DFT results

Within r2SCAN + transition-state theory with r2SCAN vibrations, titanium disilicide (TiSi2) in Fddd (exact stoichiometry, cell axes in order of increasing length a, b, c) (remark: this method missed its lab check on diffusion in compounds; leaves out a mechanism that could be faster; a lower path may exist) is found to have a prefactor of the net-transport (not tracer) diffusivity of Ti (along a) of 2 cm²/s.